First-principles data

We ran HSE on NaTaS3 [R3c] and found that its calculated smallest valence-to-conduction band gap at the same k-point is 1.422 eV.
We ran GW (G0W0 from LDA) on rhombohedral barium metatitanate (shear strain of +4.5% between the [0001] and [11-20] directions) and found that its calculated smallest valence-to-conduction band gap at the same k-point is 4.583 eV. As measured, unstrained BaTiO3 (P4mm) has a smallest direct gap of 3.05 eV (298 K, optical absorption).